DFT results

Crystal  Case  Functional  Remark  Isotropic ⁸⁷Sr hyperfine coupling constant [MHz]  Axial part (A∥ − A_iso)/2 of the ⁸⁷Sr hyperfine interaction [MHz]
antiferrodistortive strontium titanium oxide  Vac_O-Vac_Sr complex, charge +1, spin 1/2, on the O site with 4 Sr and 2 Ti at a mean 2.49 Å, about C1 symmetry, nucleus: Sr with 11 O at 2.58 to 2.82 Å, 2.58 Å from the atom with the most spin  r2SCAN on HSE06 geometries  this charge is never the stable one; some of the distortion may be the host's own; the isotropic part lacks core polarization  5.88  -0.40